Within scalar-relativistic MP2, the isolated neutral Li–Bi diatomic system (lowest potential curve found, separated-atom asymptote set to zero) (remark: not checked against measurements) is found to have an E_int at R = 0.125 Å of 10160.4 eV, an E_int at R = 0.15 Å of 7206.2 eV, an E_int at R = 0.2 Å of 4021.0 eV, an E_int at R = 0.25 Å of 2503.7 eV, an E_int at R = 0.3 Å of 1666.1 eV and an E_int at R = 0.35 Å of 1148.5 eV.

the transition state of the gas-phase reaction Al(CH3CH(CH3)O)(CH3)2 + HOSiH2OSiH2OH → Al(OSiH2OSiH2OH)(CH3CH(CH3)O)(CH3) + CH4 (singlet path, step 2 of 2; path: direct proton transfer from the second OH; second reactant: a molecular model of a pair of neighbouring silanols; surface modeled: silica) was studied in ωB97X-D3(BJ), where its abs(ν_imag) equals 1155 cm-1, its bond length d_Al–O of the additional bond between the two reacting species equals 1.90 Å, its MBO(Al–O) for the additional bond between reactants 1 and 2 equals 0.61 and its Hirshfeld group charge Q of the atoms originating from the first reactant equals 0.11 e.

Within ωB97X-D3(BJ), gaseous GaMe2(OSiMe3) (name: dimethyl(trimethylsiloxo)gallium) is found to have a ZPE of 5.114 eV.

Within PBEsol ΔSCF on r2SCAN+rVV10 geometries, a C atom (in C11H22HfN3; bonded to H and 2 C) of reacted HfCp(NMe2)3 (split into C11H22HfN3 (on Al and Ru) and H (on Ru)) on clean (110) surface of RuAl (surface coverage 1.00 nm⁻²) (remark: its lab check passed, but had no case like this; other products may be lower) is found to have a BE(C 1s) relative to the Fermi edge with single-line experimental calibration of 283.86 eV.

Within RPBE on rescaled rev-vdW-DF2 geometries, oxygen substituting for a single nickel atom 0.7 Å beneath the nickel-terminated (100) surface of delta-Ni2Si (lattice parameters b < a < c, O moves off the lattice site on relaxation) (remark: the same calculation in rev-vdW-DF2 missed its lab check on pure metals) is found to have a segregation energy relative to the equivalent site 3.8 Å below the surface (negative if this site is favored) of -1.91 eV.

Within PBEsol on HSE06 geometries, the model's 2 Ge atoms bonded to two Ge and two Si in the Si0.75Ge0.25 in a stack of nitrided SiO2 on Si0.75Ge0.25(110) strained to Si (remark: atoms' shifts narrowly missed their lab check; one small model of the interface) is found to have a mean initial-state Ge 2p binding energy shift relative to the average in the Si0.75Ge0.25 interior of 0.05 eV, a lowest initial-state Ge 2p BE shift with respect to the average line position in the Si0.75Ge0.25 interior of 0.03 eV and a top of the range of initial-state Ge 2p core-level shifts referenced to the average line inside the Si0.75Ge0.25 of 0.07 eV.

Within LAK + Landauer transport, the bcc Mo(110) / Sc-terminated C15 Al2Sc(111) junction (ordered bottom → top, 14:4 lateral supercell, strained ≤1.9%, close-packed directions in parallel) (remark: the same calculation in r2SCAN missed its lab check on sharp joins of pure metals; an idealized interface) is found to have a Sharvin-corrected specific resistance of 2.00 fΩ m², an average electron reflection coefficient, incident from the bottom Mo of 73.3 %, a mean interface reflection probability for electrons from the upper Al2Sc of 45.7 % and an areal Landauer conductance of 0.2968 ×10¹⁵ S/m².

the gas-phase silylation reaction Al(CH3)3 + SiHCl3 → Al(SiCl3)(CH3)2 + CH4 was studied in transition-state theory with Eckart tunneling on PW6B95-D3(BJ)//ωB97X-D3(BJ) (remark: not checked against measurements), where its log10 k_HPL at 100 °C (k in cm³/molecule/s) equals -29.1, its log10 k_HPL at 200 °C (k in cm³/molecule/s) equals -26.1, its log10 k_HPL at 300 °C (k in cm³/molecule/s) equals -24.1 and its log10 k_HPL at 400 °C (k in cm³/molecule/s) equals -22.6.

Within DFT-r2SCAN, m-ZrO2 (space group P21/c) with substitutional Gd at 12.5% and Si at 6.25% of cation sites plus charge-compensating vacancies at 3.12% of O sites (relaxed lattice parameters and positions (zero stress), one Zr26Gd4Si2O62 SQS, no configurational averaging) (remark: not checked against measurements) is found to have an ε_∞ (mean) of 4.58.

Within PBEsol ΔSCF on r2SCAN+rVV10 geometries, an N atom (bonded to 2 C and Sn) of intact adsorbed Sn(NMe2)4 on clean a-InGaZnO4 slab (surface coverage 0.86 nm⁻²) (remark: not checked against measurements; one small patch, and a learned potential made the glass) is found to have a N 1s CLS w.r.t. N coordinated to 2 C and 1 Sn in a free Sn(NMe2)4 molecule of 0.19 eV.

Within scalar-relativistic ωB97M-V, the isolated neutral Cu–Cs diatomic system (lowest potential curve found, separated-atom asymptote set to zero) (remark: not checked against measurements; the basis may hold a barely bound electron too tightly) is found to have an E_int at R = 0.4 Å of 4518.6 eV.

bcc Mo asymmetric Σ75 (3 -4 0)/(2 -11 10) GB, 52.2° misorientation, with interstitial C (position 11 in the MLIP stability order of 140 sites (most stable = 1), coverage of 0.67 solute atoms per nm²) was studied in r2SCAN + Landauer transport (remark: this method missed its lab check on pure metals' clean boundaries), where its increase in resistance-area product over the clean boundary equals 0.040 fΩ m², its Sharvin-corrected specific resistance equals 0.985 fΩ m², its electron reflection coefficient R (mean), (3 -4 0) side incidence equals 54.1 %, its electron reflection coefficient R (mean), (2 -11 10) side incidence equals 53.3 % and its areal Landauer conductance equals 0.5453 ×10¹⁵ S/m².

Within PBEsol ΔSCF on HSE06 geometries, an In atom (bonded to 6 O at 2.06 to 2.33 Å; 3.5 Å from the defect's centre; 4.3 Å into the amorphous InGaZnO4 from the interface) at a Ga vacancy with added 2 H (charge +1; 2.0 Å into the amorphous InGaZnO4 from the interface) in a stack of amorphous Al2O3 film on amorphous InGaZnO4 (remark: atoms' shifts narrowly missed their lab check; one small model of the interface; includes a wider rearrangement of the stack; a lower structure may be missing) is found to have an In 3d binding energy shift relative to the average inside the defect-free amorphous InGaZnO4 of -0.06 eV, an In 3d core-level shift in the initial-state approximation, relative to the average for atoms inside the amorphous InGaZnO4 in the absence of the defect of -0.09 eV and an In 3d CLS, screening part (ref. mean line inside defect-free a-InGaZnO4) of 0.03 eV.

Within DFT-HSE06, a vacancy of Hf in HfO2 in Pca21 (net spin 0 μB at charge -2 and 1 μB at charge -3, in a metastable form at charge -2) (remark: a lower electronic state was found; one charge is never the lowest (negative U); the carrier changes its orbital on the way; one vibration describes it poorly; from an extrapolated curve; such barriers missed their lab check, and real ones can be far lower) is found to have a classical electron-capture energy barrier from the crossing of the configuration-coordinate curves, initial charge -2 of 0.01 eV.

Within DFT-HSE06, interstitial B (B_i) in orthorhombic N5Ta3 (remark: a lower state may be missing; this method missed its lab check) is found to have a most positive thermodynamically stable charge state of 3 e and a lowest stable net charge of 0.00 e.

Within B2GP-PLYP-D3(BJ)//ωB97X-D3(BJ), the gas-phase dissociative electron attachment e⁻ + YHEt2 → YHEt + C2H5⁻ (remark: not checked against measurements) is found to have a reaction threshold energy from thermochemistry at 0 K of 3.12 eV.

Within PBEsol on r2SCAN geometries, slip by 1/6[11-2] on the (111) plane in Al3Sc in Pm-3m (cut between adjacent atomic planes with a spacing of 2.36 Å) (remark: not checked against measurements) is found to have an unstable SFE with out-of-plane relaxation only of 571 mJ/m² and a GSFE at full slip (normal relaxation only) of 522 mJ/m².

Within rev-vdW-DF2, CH3C(N)NC adsorbed on Al/Co-terminated CoAl(110) (remark: this method missed its lab check; the program warned about an electronic state) is found to have a formation energy referenced to gas-phase CH4, NH3 and H2 of 3.23 eV.

the gas-phase dissociative ionization e⁻ + Si(SiH3)F2 → SiF2⁺ + SiH3 + 2 e⁻ was studied in B2GP-PLYP-D3(BJ)//ωB97X-D3(BJ) (remark: not checked against measurements), where its reaction threshold energy from thermochemistry at 0 K equals 11.87 eV.

two CsCl-type NiAl(110) electrodes joined by 6.9 Cl atoms per nm² (written bottom/top, parallel close-packed rows) was studied in DFT-r2SCAN (remark: an idealized interface), where its net Bader charge per unit area of the Cl equals -5.2 e/nm².

a vacancy of Mo in free-standing monolayer MoS2 (2H) under 2% biaxial tension was studied in dielectric-dependent range-separated hybrid r2SCAN (remark: such values missed their lab check), where its (1+/0) charge transition level above the VBM equals 0.12 eV, its (1+/0) charge transition level below the CBM equals 2.12 eV, its absolute (+1/0) transition level (vacuum level = 0) equals -6.39 eV, its (0/1-) charge transition level above the VBM equals 1.16 eV, its (0/1-) charge transition level below the CBM equals 1.08 eV and its absolute (0/-1) transition level (vacuum level = 0) equals -5.35 eV.

Within HSE06 on r2SCAN geometries, slip by 1/2[1-10] on the (111) plane in AlAs in F-43m (shuffle plane, p-type with a carrier density of 2×10²⁰ cm⁻³) (remark: not checked against measurements) is found to have a γ_us (normal and lateral relaxation) of 1112 mJ/m².

Within r2SCAN+rVV10, H2S adsorbed at the bare (001) face of β-Mo2N (coverage 0.69 per nm², reacted: split into S (on Mo) and 2 × H (on Mo), 2 S-H bonds opened) (remark: this method missed its lab check; the surface is metastable, as it has a lower form; other products may be lower) is found to have a ΔE_ads, reactive, from the gas phase (exothermic < 0) of -3.87 eV.

The reaction Ru(PhEt)(Et-chd·H)* + H2 → RuH(PhEt)* + Et-chd·H2 on amorphous Al2O3 with 7.2 OH per nm², carrying the product of O-H* + Ru(PhEt)(Et-chd) → O-Ru(PhEt)(Et-chd·H)* (1.11 nm² cell, gas at 10 Pa) was studied in transition-state theory on rev-vdW-DF2//r2SCAN+rVV10 (remark: not checked against measurements; a higher saddle may lie on the way; a lower path may exist; its electronic state is in doubt; one patch of a glass that a learned potential made; the slab has a lower form; with estimated vibrations), where its log10 of the rate constant from the adsorbed state in s⁻¹ at 250 °C equals -2.5.

Within RPBE//PBE0-D3(BJ), the gas-phase reaction Al(CH2CHCH2)(N(CH3)2)2 → Al(N(CH3)2) + CH3N(CH3)CH2CHCH2 (remark: the same calculation in ωB97M-V missed its lab check on main-group barriers; the saddle lies below the separated products) is found to have an activation enthalpy ΔH‡ at 298 K, one step of 168.3 kJ mol⁻¹.

An In atom (with a share of the trapped electrons; neighbours O at 2.19, 2.20, 2.25, 2.27 and 2.29 Å; nearest metal In at 3.04 Å; 1.97 Å from the defect) at an O vacancy (charge 0; the missing O was bonded to 3 In; nearest metals In at 1.7 Å, In at 2.0 Å, In at 2.1 Å, In at 3.7 Å and In at 3.7 Å) in amorphous InGaO_x (In/Ga = 3/1) was studied in DFT-r2SCAN (remark: a learned potential made the glass; the structure isn't a minimum in HSE06; it may ionize in a larger cell), where its sphere-projected s population difference for the same atom (defective minus defect-free) equals 0.07.

Within ωB97M-V//ωB97X-D3(BJ), the gas-phase dissociative ionization e⁻ + GaH2(OEt) → GaH(OEt)⁺ + H + 2 e⁻ (remark: not checked against measurements) is found to have a reaction threshold energy from thermochemistry at 0 K of 10.24 eV.

Within r2SCAN+rVV10//rev-vdW-DF2, CH2CHI on Ir(111) (remark: the same calculation in rev-vdW-DF2 missed its lab check on binding energies; some starts fell apart, so it may be short-lived) is found to have a harmonic Gibbs free energy of adsorption at 10 Pa and 200 °C of -0.85 eV, a harmonic Gibbs free energy of adsorption at 10 Pa and 300 °C of -0.57 eV and a harmonic Gibbs free energy of adsorption at 10 Pa and 400 °C of -0.30 eV.

Within DFT-HSE06, monoclinic (P21/c) HfO2 with La on 12.5% of the cation sites and compensating vacancies on 3.12% of the O sites, with the dopants clustered on neighbouring sites (stress-free, Hf28La4O62 cell) (remark: not checked against measurements; the monoclinic phase is strongly distorted) is found to have a pseudocubic lattice parameter, shortest axis of 5.191 Å, a median of the three pseudocubic lattice parameters of 5.211 Å and a largest of the three pseudocubic cell lengths of 5.379 Å.

Within LAK, YPd3S4 in Pm-3n (r2SCAN structure) is found to have a Sharvin conductance per unit area through the (001) plane of 0.233 ×10¹⁵ S/m², a Sharvin conductance per unit area through the (110) plane of 0.259 ×10¹⁵ S/m² and a Sharvin conductance per unit area through the (111) plane of 0.275 ×10¹⁵ S/m².

The reaction Si-N + CH3OH → Si-OCH3 + H-N of one molecule with one Si-N bond in amorphous SiN:H containing 20 at.% hydrogen (modeled as Si44N62H26) (one typical bond, r = 1.76 Å, θ(Si–N–Si) = 120°/122° to it, nearest neighbors of attacked Si: 4 N, of leaving N: 3 Si) was studied in rev-vdW-DF2 on r2SCAN+rVV10 geometries (remark: the same calculation in r2SCAN+rVV10 missed its lab check on reaction energies; the glass is a bond-switching model; the attacked bond doesn't fully break; includes a lasting rearrangement of the glass), where its energy of the product minus that of the free molecule plus the empty glass equals 2.48 eV.

Within PBEsol on HSE06 geometries, a pair made of a N vacancy and substitutional C on the N site (V_N–C_N) in β-N4Si3 in P63/m (charge +1, spin 1/2, on the N site with 3 Si at a mean 1.74 Å and the N site with 3 Si at a mean 1.74 Å, about C1 symmetry, nucleus: N with 3 Si at 1.73 to 1.75 Å, 3.09 Å from the atom with the most spin) (remark: this charge is never the stable one) is found to have a ¹⁴N Fermi contact hyperfine constant of 2.35 MHz, a nitrogen-14 anisotropic hyperfine parameter (A∥ − a)/2 of 1.71 MHz, a ¹⁴N nuclear quadrupole coupling constant of -1.94 MHz and a site spin magnetisation (Voronoi-cell integration) of 0.033 electrons.